Computed values

Cs2CoS2F [P-3m1], Tl_Cs center, 1/8 substitution
functional: r2SCAN+rVV10
calculated widest gap near the Fermi level: 1.228 eV
calculated gap between filled and empty levels: 1.228 eV

SnSiGe2 [P3m1], Bi substituting for Sn (next to 4 Ge), 25% Bi
functional: rev-vdW-DF2
density of states within about 0.4 eV of the Fermi level: 0.228 states/eV per atom

Eu2O2S [P-3m1], (10-11) surface, film 8.9 angstroms in thickness
functional: HSE
ionization potential: 2.29 eV

TiNb2C [P63/mmc]
functional: r²SCAN
density of states within about 0.2 eV of the Fermi level: 1.085 states/eV per atom

Ti2VC [P63/mmc]
functional: GGA-PBEsol
formation energy: -0.34 eV/atom

Na2Li2NpO5 [Cm], (010) surface, film 4.5 angstroms in thickness
functional: PBEsol+U
magnetic moment: 0.10 μB/atom

Hf2Si [P-62m]
functional: GGA-PBEsol
density of states within about 0.4 eV of the Fermi level: 0.563 states/eV per atom
shear modulus (Hill average): 87.67 GPa
Young's modulus (Hill average): 219.4 GPa
elastic constant C11: 267.6 GPa
elastic constant C12: 86.09 GPa
elastic constant C13: 103.6 GPa

In3Se4 [R-3m], Be_In center (3-fold site), 1/12 substitution
functional: TM
remark: doubtful: it includes the strain energy of another functional's geometry
substitution energy: -0.04 eV

InAl2AsSb2 [Imm2]
functional: HISS
remark: doubtful
electron effective mass: 0.10 m_e

Na2ZrGe2O7 [P-1], F_O center (site 4 of 7), 1/14 substitution
functional: GGA-PBEsol
remark: doubtful: differences from other cells or methods may come from unequal k-meshes, smearings or other settings
largest spin moment on one atom: 0.143 μB

Ru5Ni [R32], (10-10) surface, film 8.0 angstroms in thickness
functional: r²SCAN
work function: 4.48 eV

BiNiF6 [R-3], Cd_Ni center, 1/4 substitution
functional: r2SCAN+rVV10
remark: doubtful: the cells may differ in a second way, such as a distortion that only some of them made, so their differences needn't come from the stated change
net spin moment of the cell: 2.002 μB
largest spin moment on one atom: 0.853 μB

NiCu4Al2 [R3m], (11-20) surface, 6.6 Å film
functional: r²SCAN
surface energy: 1.53 J/m2

Rh5Si3 [Pbam]
functional: HSE
volume: 13.0 Å³/atom

BaMgH4 [Cmcm], (110) surface, film 3.9 angstroms in thickness
functional: MS-B86bl
electron affinity: 1.49 eV

HfTa2VC3 [R3m], neutral Hf-on-V antisite, 28-atom cell, from the pure elements
functional: r2SCAN+SOC
formation energy: -0.60 eV